We ran PET-MAD-S 1.6 (machine-learned potential) on Sn<sub>2</sub>Au<sub>3</sub>Ag<sub>3</sub> (Pmn2<sub>1</sub>, orthorhombic) (SL with (m, n) = (2, 2)) and found that its average volume per atom is 19.2 A^3/atom.
When In<sub>3</sub>OsHf<sub>2</sub> (P6<sub>3</sub>/mmc, hexagonal) is calculated with DFT-r2SCAN, the average volume per atom is 19.8 A^3/atom.
We ran vdW-DF2 on Nb<sub>4</sub>ScZrHf<sub>2</sub> (Cmm2, orthorhombic) (SL with (m, n) = (1, 1)) and found that its DOS near E<sub>F</sub> (about ±0.4 eV) is 1.637 states/eV per atom.
When Hg<sub>2</sub>CuBSe<sub>2</sub>S<sub>2</sub> (C2, monoclinic) (SL with (m, n) = (1, 1)) is calculated with DFT-r2SCAN, the mean nearest-neighbour distance of S is 1.912 angstrom and the mean nearest-neighbour distance of Se is 2.111 angstrom.